According to DFT (r2SCAN), the (101) facet of Al4Pt3NiSr2 in P-4m2, tetragonal (top layer NiAl, then PtAl) has a work function of 4.42 eV.